Pt2GdGe2 in P4/nmm, No. 129, (100) surface, 4.3 Å slab by DFT-PBEsol → nearest-neighbor distance averaged over all atoms 2.521 Å, slab thickness between the outermost nuclei 3.423 Å, minimum interatomic distance 2.453 Å